Simulation summary

Calculations on Ti2VWN2 (space group P4mm) (lattice fixed to that of Ti2TaWN2) with HSE06 yield a calculated band gap of 0.00 eV.

Calculations on Ga3GeCN3 (space group Pm) (pressurized to 1.5 GPa) with PBEsol yield a lowest optical phonon at the zone centre (negative if imaginary) of 136.9 cm⁻¹, a mean electronic relative permittivity of 6.362 and a long-wavelength refractive index (mean over directions) of 2.522.

With OFR2, we obtain for Sc2Zn (space group I4/mmm) a volume of 20.4 Å³ per atom.

Calculations on NaIrTe2 (space group R3m) with PBEsol yield an elastic constant C13 of 28.82 GPa, an elastic constant C33 of 49.98 GPa, an elastic constant C44 of 4.02 GPa and a Poisson's ratio (Hill average) of 0.362.

Calculations on Mg3TaNb2Pt6 (space group Cmmm) with SevenNet-l3i5 (machine-learned potential) yield a volume of 16.7 Å³ per atom.

With HSE12, we obtain for YInCO (space group R-3m) an elastic constant C13 of 83.95 GPa, an elastic constant C33 of 233.5 GPa, an elastic constant C44 of 64.43 GPa, a Poisson's ratio (Hill average) of 0.257, a longitudinal speed of sound in a polycrystal of 6.379 km/s and a transverse speed of sound in a polycrystal of 3.646 km/s.

Calculations on Ta3W4Ru (space group Pmm2) with WC yield a density of states within about 0.2 eV of the Fermi level of 0.743 states/eV per atom.

Calculations on YZr2Al (space group P4/mmm) with vdW-DF-cx (remark: doubtful: it includes the strain energy of another functional's geometry) yield a formation energy of -0.21 eV per atom.

Calculations on Pt6SiGe3 (space group C2/m) with r2SCAN yield a mean distance from Ge to its 7 nearest neighbours of 2.579 Å and a mean distance from Si to its 7 nearest neighbours of 2.566 Å.

Calculations on Ba2LaTaO6 (space group R-3) with HSE06 (remark: without LO-TO splitting) yield a highest zone-center phonon of 795 cm⁻¹.

With PET-MAD-S 1.6+D3(BJ) (machine-learned potential), we obtain for BaAl2O4 (space group P6322) a lowest optical phonon at the zone centre (negative if imaginary) of 73.33 cm⁻¹.

With r2SCAN, we obtain for germanium (space group P-62m) a density of states within about 0.2 eV of the Fermi level of 0.450 states/eV per atom.

Calculations on Ge2MnSe4 (space group R-3m) with rVV10 (remark: without LO-TO splitting) yield a highest zone-center phonon of 248 cm⁻¹.

As measured, GaN (P63mc) has an electron mobility of 900 cm²/(V s) (2H, 300 K, donor density 1e16 cm-3), an electron mobility of 900 cm²/(V s) (hexagonal, 298 K), an electron mobility of 1000 cm²/(V s) (wurtzite), a hole mobility of 30 cm²/(V s) (wurtzite, 300 K), a hole mobility of 0.001 m²/(V s), or 10 cm²/(V s) (298 K, low field) and a hole mobility of 30 cm²/(V s) (wurtzite). Calculations on gallium mononitride with PBEsol on HSE06 bands + SOC yield an electron mobility at 300 K (mean over directions) of 1801 cm²/(V s), an electron mobility at 300 K (in the basal plane) of 1856 cm²/(V s), an electron mobility at 300 K (along c) of 1691 cm²/(V s), a hole mobility at 300 K (mean over directions) of 62.10 cm²/(V s), a hole mobility at 300 K (in the basal plane) of 66.60 cm²/(V s) and a hole mobility at 300 K (along c) of 53.11 cm²/(V s).

With SCAN, we obtain for LiRh2Si (space group Fm-3m) a density of states within about 0.2 eV of the Fermi level of 0.218 states/eV per atom and a mean Fermi velocity of 9.908 10⁵ m/s.

Calculations on Cd2HgSSe2 (space group P3m1) with SevenNet-0 (machine-learned potential) yield a lowest optical phonon at the zone centre (negative if imaginary) of 26.64 cm⁻¹.

Calculations on HfFe4Pd (space group F-43m) (sheared by +2.25% between the [110] and [001] axes) with r²SCAN+rVV10 yield a magnetic moment of 1.58 μB per atom.

Calculations on Ba2SiGeO6 (space group P21) with r2SCAN yield a mean electronic relative permittivity of 2.955 and a long-wavelength refractive index (mean over directions) of 1.719.

With LDA, we obtain for MgCdSeS (space group P1) a formation energy of -0.94 eV per atom.

Calculations on Ti2AgCuGa2 (space group P-6m2) (pressurized to 12 GPa) with OFR2 yield a density of states within about 0.2 eV of the Fermi level of 0.779 states/eV per atom.

Calculations on Li2LaS3 (space group P-3m1) with r2SCAN yield a formation energy of -1.55 eV per atom.

Calculations on Sr2LuFeO6 (space group Fm-3m) with LAK (remark: not the ground state) yield a largest spin moment on one atom of 2.755 μB.

Calculations on Cs4Ag2PAs (space group Amm2) with MS1 (remark: doubtful) yield an electron effective mass of 0.50 electron masses.

Calculations on CdB2SiO6 (space group R-3) with r²SCAN+rVV10 yield an electron effective mass of 0.56 electron masses.